DFT results

- dissociation of adsorbed Ir(CH₂CHCH₂) into adsorbed Ir(CH₂CCH₂) and H on Ir(211): harmonic transition-state theory on rev-vdW-DF2 (remark: this method missed its lab check on barriers) log₁₀ of the forward rate constant kf (s⁻¹) at 200 °C 7.0, log₁₀ of the forward rate constant kf (s⁻¹) at 300 °C 8.0, log₁₀ of the forward rate constant kf (s⁻¹) at 400 °C 8.8, lg(k_rev/s⁻¹) at 300 °C, site-normalised, unit coverages 5.2
- Pca2₁ ZrO₂ with 6.25% Ba on cation sites, compensated by vacancies on 3.12% of O sites, Zr₃₀Ba₂O₆₂ SQS (one configuration), (001) film, in-plane strain -2% biaxial, single domain, long axis labelled 1, polarization axis labelled 3 with its sense taken from the fluorite parent: r2SCAN+rVV10 (remark: not checked against measurements; functionals disagree widely) e33 piezoelectric coefficient -1.09 C/m2
- perovskite BaTiO3, (001) film clamped to the lattice of SrMoO3, space group Cm, pseudocubic axes a ≤ b: r2SCAN+rVV10 (remark: not checked against measurements) lattice parameter along the a axis 3.961 Å, b-axis lattice constant 3.961 Å, lattice constant c 4.074 Å, cell volume divided by the number of formula units 63.93 Å3, avg. ∠M–X–M (X = anion linking MX₆ octahedra) 172.7 deg, max. cell-angle deviation from 90° 0.1 deg
- the first transition state in the aqueous cleavage of the Si-O bond of Si(OH)2F-OSiH3 (a cluster model of SiO2) by HF with HCl, 3 further explicit waters, etchant at 1 mol/L, its parts already together, associative path; at this point: Si-F forms and H transfer: B3LYP-D4/C-PCM Si(central)–O(leaving) bond length 1.615 Å, magnitude of the imaginary wavenumber 208 cm^-1, r(Si–F, forming) 2.221 Å, ∠(forming bond, bond to LG) 83 deg